First-principles data

When trigonal ordered LaAgSi₀.₅Sn₀.₅ (P3m1) is calculated with PET-OMAD-S (machine-learned potential), the wavenumber of the lowest-lying optical phonon at the Brillouin zone centre (negative if imaginary) is 71.48 cm^-1.
We ran SevenNet-l3i5 (machine-learned potential) on monoclinic ordered In₀.₅Ga₀.₅As₀.₇₅Sb₀.₂₅ (Cm) and found that its wavenumber of the lowest-lying optical phonon at the Brillouin zone centre (negative if imaginary) is 38.02 cm^-1.
When rhombohedral Pd₃AuBi₆Sb₂ (palladium gold bismuth antimonide) (R-3) is calculated with PBEsol, the wavenumber of the lowest-lying optical phonon at the Brillouin zone centre (negative if imaginary) is 28.13 cm^-1.
We ran PBEsol on tetragonal intermetallic FePd₃ (I4/mmm) and found that its wavenumber of the lowest-lying optical phonon at the Brillouin zone centre (negative if imaginary) is 146.0 cm^-1.
When tetragonal intermetallic WRu₂Al (P4/mmm) is calculated with PET-OMat-S (machine-learned potential), the wavenumber of the lowest-lying optical phonon at the Brillouin zone centre (negative if imaginary) is 164.1 cm^-1.
We ran PBEsol on rhombohedral Hf₃RhS₆ (hafnium rhodium sulfide) (R-3) and found that its wavenumber of the lowest-lying optical phonon at the Brillouin zone centre (negative if imaginary) is 100.3 cm^-1.
We ran PBEsol on trigonal In₃Cu₂Co₂Sb₃ (indium copper cobalt antimonide) (P3m1) and found that its wavenumber of the lowest-lying optical phonon at the Brillouin zone centre (negative if imaginary) is 51.27 cm^-1.
When tetragonal BaIrNiSi₂ (barium iridium nickel silicide) (I-4m2) is calculated with PBEsol, the wavenumber of the lowest-lying optical phonon at the Brillouin zone centre (negative if imaginary) is 98.26 cm^-1.
We ran PBEsol on triclinic Au₃Ge₂ (gold germanide) (P-1) and found that its wavenumber of the lowest-lying optical phonon at the Brillouin zone centre (negative if imaginary) is 19.86 cm^-1.
We ran MEAM (force field) on Pd2Ni (Immm) and found that its wavenumber of the lowest-lying optical phonon at the Brillouin zone centre (negative if imaginary) is 130.7 cm^-1.
We ran MACE-MPA-0 (machine-learned potential) on tetragonal intermetallic Y₂CoAg (P4/mmm) and found that its wavenumber of the lowest-lying optical phonon at the Brillouin zone centre (negative if imaginary) is 81.11 cm^-1.
We ran PBEsol on hexagonal HfMoAs (hafnium molybdenum arsenide) (P-62m) and found that its wavenumber of the lowest-lying optical phonon at the Brillouin zone centre (negative if imaginary) is 87.55 cm^-1.
We ran PET-OMat-S (machine-learned potential) on tetragonal intermetallic TiPtAu (P4/nmm) and found that its wavenumber of the lowest-lying optical phonon at the Brillouin zone centre (negative if imaginary) is 61.36 cm^-1.
We ran MACE-MPA-0 (machine-learned potential) on In5PAs4 (I4/mmm) and found that its wavenumber of the lowest-lying optical phonon at the Brillouin zone centre (negative if imaginary) is 26.35 cm^-1.
We ran PBEsol on tetragonal intermetallic SrAg₄ (I4/mmm) and found that its wavenumber of the lowest-lying optical phonon at the Brillouin zone centre (negative if imaginary) is 61.71 cm^-1.
We ran PET-OMAD-S (machine-learned potential) on hexagonal Ta₂MoN₃ (tantalum molybdenum nitride) (P-62m) and found that its wavenumber of the lowest-lying optical phonon at the Brillouin zone centre (negative if imaginary) is 176.2 cm^-1.
When tetragonal LaPdGe₂Si (I4mm) is calculated with PBEsol, the wavenumber of the lowest-lying optical phonon at the Brillouin zone centre (negative if imaginary) is 98.83 cm^-1.
We ran MACE-MPA-0 (machine-learned potential) on In2BP3 (I-4m2) and found that its wavenumber of the lowest-lying optical phonon at the Brillouin zone centre (negative if imaginary) is 54.03 cm^-1.
When hexagonal Y₃AgAl₃Ge₂ (yttrium silver aluminum germanide) (P-62m) is calculated with PET-OMat-S (machine-learned potential), the wavenumber of the lowest-lying optical phonon at the Brillouin zone centre (negative if imaginary) is 91.36 cm^-1.
When orthorhombic CdZn₂Te₃ (cadmium zinc telluride) (Imm2) is calculated with PET-OMat-S (machine-learned potential), the wavenumber of the lowest-lying optical phonon at the Brillouin zone centre (negative if imaginary) is 41.46 cm^-1.
We ran PBEsol on orthorhombic intermetallic VPd (Pnma) and found that its wavenumber of the lowest-lying optical phonon at the Brillouin zone centre (negative if imaginary) is 77.77 cm^-1.
We ran PET-OMat-S (machine-learned potential) on orthorhombic HfNb₂P (hafnium niobium phosphide) (Cmcm) and found that its wavenumber of the lowest-lying optical phonon at the Brillouin zone centre (negative if imaginary) is 89.93 cm^-1.
When MnFe2CoNi2 (P4mm) is calculated with PBEsol, the wavenumber of the lowest-lying optical phonon at the Brillouin zone centre (negative if imaginary) is 116.7 cm^-1.
When trigonal ordered Na₀.₅Li₀.₅BeP (P-3m1) is calculated with r2SCAN, the wavenumber of the lowest-lying optical phonon at the Brillouin zone centre (negative if imaginary) is 110.1 cm^-1.
When tetragonal intermetallic La₄AgIn (P4/mmm) is calculated with PBEsol, the wavenumber of the lowest-lying optical phonon at the Brillouin zone centre (negative if imaginary) is 27.89 cm^-1.
When tetragonal BaPt₂As₂ (barium platinum arsenide) (I4/mmm) is calculated with MACE-MPA-0 (machine-learned potential), the wavenumber of the lowest-lying optical phonon at the Brillouin zone centre (negative if imaginary) is 44.17 cm^-1.
When tetragonal K₂MgGeS₄ (I-42m) is calculated with PBEsol, the wavenumber of the lowest-lying optical phonon at the Brillouin zone centre (negative if imaginary) is 92.62 cm^-1, the one-third of the trace of the high-frequency dielectric tensor is 4.539, the static refractive index n(0) averaged over directions is 2.131 and the extraordinary minus ordinary refractive index is 0.131.
When orthorhombic Fr₂Ni₃Te₄ (francium nickel telluride) (Fmmm) is calculated with PET-MAD-S 1.6 (machine-learned potential), the wavenumber of the lowest-lying optical phonon at the Brillouin zone centre (negative if imaginary) is 35.23 cm^-1.
When hexagonal potassium dichloroiodate (P6₃/mmc) is calculated with SevenNet-0 (machine-learned potential) (remark: doubtful: it relaxed to a cell whose proportions differ from the given one's by over 8%), the wavenumber of the lowest-lying optical phonon at the Brillouin zone centre (negative if imaginary) is 13.85 cm^-1.
We ran PET-OMat-S (machine-learned potential) on YFeAl4 (Pmma) and found that its wavenumber of the lowest-lying optical phonon at the Brillouin zone centre (negative if imaginary) is 95.75 cm^-1.
When orthorhombic intermetallic Sc₂Zn (Pnma) is calculated with PET-OMAD-S (machine-learned potential), the wavenumber of the lowest-lying optical phonon at the Brillouin zone centre (negative if imaginary) is 82.65 cm^-1.
When hexagonal intermetallic Mg₂Co₃Ga (P6₃/mmc) is calculated with PET-OMat-S (machine-learned potential), the wavenumber of the lowest-lying optical phonon at the Brillouin zone centre (negative if imaginary) is 100.7 cm^-1.